Computed values

Q: What does DFT-PBEsol give for Cu3Au-type PdCu$_{3}$ (remark: without LO-TO splitting)?
A: The maximum zone-center phonon frequency (no LO-TO splitting) is 249 cm-1.